We ran DFT-r2SCAN on CsCoP in P4/nmm (remark: the magnetic order is undecided) and found that its magnetic moment is 0.13 μ_B/atom.
When TaAl3B5 in P-3m1 is calculated with DFT-PBE, the magnetic moment is 0.00 μ_B/atom.
When OH2BrCl3 in Cm is calculated with optB86b-vdW, the magnetic moment is 0.00 μ_B/atom.
We ran r2SCAN0 on MgZrF6 in R-3 and found that its magnetic moment is 0.00 μ_B/atom.